Simulation summary

With DFT (PBEsol), we obtain for Si/Rh(111) (single adatom) a nearest-neighbour distance to Rh at the preferred adsorption site of 2.29 angstrom, an adsorption height at the most stable site, measured from the clean surface's topmost atom of 1.67 angstrom, a Bader charge in the most favourable adsorption site of 0.87 e, a magnitude of the Hirshfeld atomic spin population N↑ − N↓ of the adatom at the minimum-energy site of 0.00 μ_B and a hcp−fcc hollow-site energy difference of -0.104 eV.